Simulation summary

Formula, Space group, Case, Theory, Remark, Result
BInP2, P-4m2, -, PBE, -, lattice parameter a 3.593 Å; lattice parameter c 5.591 Å
Nb3MoCN2, I4mm, "(100) surface, 8.7 Å film", r2SCAN, -, density of states within about 0.2 eV of the Fermi energy 0.526 states/eV per atom
Li4WO4, I4/m, "(101) surface, 8.8 Å film", PBE, -, VBM depth below vacuum 2.20 eV
CsTiI2Cl, P4/mmm, -, SevenNet-l3i5 (machine-learned potential), doubtful: the cell and its end members may not have kept one structure, mixing energy relative to CsTiCl3 and CsTiI3 in the Pm-3m structure -14.40 meV per atom
CsCl-type HfOs, -, "(1 1 0) facet, 9.1-Å-thick slab", PBE, -, calculated VBM–CBM gap 0.00 eV
Fe, Fm-3m, "(0 0 1) facet, 6.8-Å-thick slab", PBEsol, doubtful, magnetic moment per atom 2.47 Bohr magnetons per atom
LaSi2NbO8, I-4m2, "In-on-Si substitution (site 2 of 2), on 1 of 6 sublattice sites", PBE, doubtful: it includes the strain energy of another functional's geometry, energy of substitution 6.70 eV
Ru2ZnGe, P4/mmm, -, r2SCAN, -, formation energy per atom -0.12 eV atom⁻¹
hcp Lu, -, "(0001) facet, 5.5-Å-thick slab", PBEsol, doubtful: it includes the strain energy of another functional's geometry, surface formation energy 1.20 J/m²
PbSiGe2, R3m, -, PBE, -, average volume per atom 27.3 Å³ per atom
WMoSe3Te, P3m1, "I-on-Se substitution (site 2 of 6), on 1 of 18 sublattice sites", PBE+D3(BJ), "doubtful: the moment doesn't fit the electron count, so bands are partly filled on this k-mesh", net spin magnetization integrated over the cell 0.625 μ_B; max. atomic spin moment m_s 0.127 μ_B
GeS2, Ibam, "neutral interstitial H, in-plane strain: -2.4% biaxial, plane: (001), cell size: 36 atoms, μ_Ge at the Ge-rich limit", LDA, doubtful: it includes the strain energy of another functional's geometry, formation energy E_f 0.78 eV
Cu2Sb-type MnAlGe, P4/nmm, "neutral Mn-on-Al antisite, 24-atom cell, from the pure elements", r2SCAN, doubtful: it includes the strain energy of another functional's geometry, formation energy E_f 0.51 eV
PbSnTe2, R-3m, "(11-20) facet, 9.2-Å-thick slab", BLYP, -, conduction band minimum below the vacuum level 3.63 eV
VCrO2Cl2, Pmm2, -, PBEsol+U, -, max. atomic spin moment m_s 2.569 μ_B
HfRu, -, "(110) film, around 9 Å in thickness", LDA, -, density of states within about 0.2 eV of the Fermi energy 0.588 states/eV per atom